First-principles data

C12H16OSe2 [P-1] by r2SCAN+rVV10 → CBM effective mass 2.30 m_e
Sr2YBiCu2O7 [Ima2] by DFT-r2SCAN → CBM effective mass 1.00 m_e